DFT results

In the lab, MnPSe3 (R-3) shows a = 6.394, c = 20.019 Å (100 K). MnPSe3 (space group R-3) was studied in DFT-PBEsol, where its cell length a equals 6.270 angstrom and its unit cell dimension c equals 20.085 angstrom.